When a Sn atom (bonded to 3 Cl, and to 2 O of the surface) of intact adsorbed SnCl4 on pristine α-Al2O3(0001) (coverage 0.73 × 10¹⁴ cm⁻²) is calculated with r2SCAN on r2SCAN+rVV10 geometries (remark: partly dissociated, with a bond stretched by over 18%; at best metastable, as a reacted form is lower), the net Bader charge of the tin atom in the ground state is 2.21 e.

We ran DD-r2SCAN on a nearest-neighbor Fe_Ga–Be_i pair in GaN (gallium mononitride) (ground-state structure at each charge state q) (remark: not checked against measurements) and found that its (+1/0) charge transition level above the VBM is 3.35 eV, its ∂(ε(+1/0) − E_VBM)/∂P is 21 meV/GPa and its pressure coefficient of the (+1/0) transition level relative to the conduction band, as depth below the CBM is 17 meV/GPa.

When a Zn atom (bonded to 4 O; to 5 O without the defect; 3.59 Å from the defect) at an O vacancy (charge +2; the missing O was bonded to 2 In and 2 Zn; nearest metals In at 2.4 Å, In at 2.4 Å, Zn at 2.5 Å, Zn at 2.5 Å and Zn at 2.8 Å) in amorphous oxide of In and Zn in the atomic ratio 1:2 is calculated with HSE06 on r2SCAN geometries (remark: such values missed their lab check; a learned potential made the glass; includes a lasting rearrangement of the glass), the C_Q(⁶⁷Zn) is 16.0 MHz.

We ran RPBE on B segregant at the Ta-terminated Cu(111)/WC-type TaN(0001) coincidence interface (1 solute per 0.66 nm², 4:3 surface unit cell match, twist angle 30°, TaN strain -0.6% and -0.6%) (remark: the same calculation in r2SCAN missed its lab check; an idealized interface, with no sites tried inside the TaN; the conductor would break within itself first) and found that its ΔW_sep per solute atom (Rice-Wang), solute on the TaN fracture surface, negative for embrittlement is -0.16 eV.

We ran HSE06 ΔSCF on r2SCAN geometries on an In atom (neighbours O at 2.11, 2.13, 2.14, 2.20, 2.22 and 2.41 Å; nearest metal Ga at 2.96 Å) in a-In–Ga–Zn–O with cation ratio In:Ga:Zn = 3:1:1 (melt-quench model no. 6, without defects) (remark: not checked against measurements; a learned potential made the glass) and found that its ΔBE(In 3d) relative to the In mean in the defect-free film is -0.02 eV.

We ran HSE06 on C on O's site next to Si on Hf's site in HfO2 [Pca21] (charge -1, spin 1/2, on the O site with 4 Hf at a mean 2.18 Å, about C1 symmetry, nucleus: Si with 3 O at 1.68 to 1.74 Å and 1 C at 1.86 Å, part of the defect, 1.86 Å from the atom with the most spin) (remark: this charge is never the stable one; the electron may be partly the host's own; the isotropic part lacks core polarization) and found that its ²⁹Si Fermi contact term is 44.3 MHz and its b(²⁹Si) (A∥ = a + 2b) is -1.08 MHz.

When a bilayer of GaSe-type Ga2SSe (S-Ga-Ga-Se from the bottom) on GaSe sliding from AbbA BccB to AbbA CaaC stacking (stacking written from the bottom layer up, anion sites capitalized, lattice mismatch fully accommodated by strain) is calculated with optB86b-vdW (remark: not checked against measurements), the lattice constant a is 3.727 Å, the change in the electrostatic potential jump, upper minus lower vacuum is 29.3 mV and the switchable 2D polarization (half the absolute change in out-of-plane dipole moment per unit area) is 0.130 pC/m.

We ran ωB97M-V/SMD//B3LYP-D4 on the second activated complex formed as H3PO4 splits the silicon–oxygen bond of Si(OH)2F-OSiH3 (a cluster mimicking SiO2) in aqueous solution (no further explicit waters, etchant at 1 mol/L, associative path; at this point: H transfer) and found that its Wiberg bond index of the Si–O bond to the leaving group is 0.47, its central Si atomic charge (IAO) is 1.93 e and its charge of the departing O atom in the intrinsic atomic orbital basis is -0.95 e.